DFT results

trigonal Mg1 O6 Zn5 in #157 / LDA / calculated smallest direct gap: 1.206 eV
monoclinic In2 N5 Sc2 Y1 in #8 / DD-PBE0 / calculated smallest direct gap: 2.210 eV